Calculated properties

compound; symmetry; method; volumetric mass density [g/cm³]; E_coh per atom [eV/atom]; electronic density of states at the Fermi level N(E_F) [per eV per atom]
VAl; Cmmm; r²SCAN; 4.45; 4.44; 0.37